Simulation summary

At the r2SCAN level, monoclinic Ga6Sb3SeS2 (C2/m) (remark: doubtful: the cell and its end members may not have kept one structure) shows a ΔH_mix relative to Ga2SbSe (R-3m) and Ga2SbS (R-3m) of 1.375 meV atom⁻¹.